According to r²SCAN, rhombohedral Ga3AlO6 (gallium aluminum oxide) (R3, rhombohedral) (temperature: 300, carriers: electrons, doping: 19) has a ratio of the best axis's peak power factor with electrons at 300 K by AMSET to the worst axis's at that doping of 1.0, a peak figure of merit with electrons at 300 K for an assumed lattice of 0.12, an electrons' deformation potential of 10.0 eV, an electronic permittivity, as AMSET was given it of 3.8, a static permittivity, as AMSET was given it of 13.3 and a polar phonon's effective energy of 81 meV.